Simulation summary

crystal & system & method & remark & reaction energy of the ligand's uptake [eV] \\
\hline
pristine bixbyite In2O3(111) surface & reaction In* + HCOOH(g) → In(HCOO)* + H* (on O) at a top In atom (originally bonded to 5 O), periodic surface cell, 1.78 nm² in area & ωB97M-V//r2SCAN+rVV10 & not checked against measurements; a state may be metastable & -2.33 \\